Calculated properties

amorphous SiO₂ slab bearing 4.1 OH per square nanometer of surface, band of the O-H stretch of hydrogen-bonded OH bonded to Si (the lower in wavenumber of 2 such; one mode per cell) at the reacting site before the step O-SiHCl2* + H2O → O-SiHCl(OH)* + HCl (earlier: SiHCl3 binds at O-H and loses Cl as HCl), cell area 1.5 nm² by r2SCAN+rVV10 (remark: not checked against measurements; one small patch, and a learned potential made the glass) -> I_IR per cell (E ⊥ surface) 0.0 km/mol
Si(110) with adsorbed H covering the rest of the surface, band of the rock of SiH3 bonded to Ge (2 modes per cell) at the reacting site before the step SiH3* → SiH* + H2(g) (at two bonded surface atoms (Ge-SiH3 and Ge-H)), cell area 1.3 nm² by DFT (PBEsol) (remark: not checked against measurements; rough, from few k-points) -> infrared band strength per cell, summed over the two in-plane axes 1.9 km/mol